Computed values

HSE06 gives In$_{4}$S$_{3}$ (Pnnm, No. 58) (carriers: holes, level: amset-hse06, length: 16, thickness: 5, oxide: 1, gates: 2, supply: 0.7, off: -8) an inverse subthreshold slope of the p-channel FET of 79 mV per decade, a DIBL of the pFET of 113 mV/V, a hole mobility μ$_{h}$ in the channel direction of 101 cm²/Vs and a 1/τ$_{POP}$ of channel holes of 88.3 per ps.